HSE06 gives a Ga atom (bonded to 3 N at 1.90 to 1.94 Å and 1 S at 2.25 Å; bonded to the added S; 1.6 Å into the GaN from the interface at the N face (000-1) of GaN) at an N dangling bond (backed by three Ga) with S in place of the N (charge 0; 0.6 Å into the GaN from the interface at the N face (000-1) of GaN) in a stack of Al2SiO5 layer on the (0001) surface of GaN (remark: one small model of the interface) a ground-state Ga partial charge from intrinsic atomic orbitals of 0.74 e.
HSE06 gives a Ga atom (bonded to 3 N at 1.97 to 2.08 Å and 1 Ga at 2.67 Å; 1.8 Å from the defect's centre; 0.9 Å into the GaN from the interface at the Ga face (0001) of GaN) at an N vacancy (charge -1; 1.6 Å into the GaN from the interface at the Ga face (0001) of GaN) in a stack of coherently strained Al0.25Ga0.75N on GaN(0001) (remark: one small model of the interface; the alloy is an ordered stand-in) a ground-state Ga partial charge from intrinsic atomic orbitals of 0.54 e.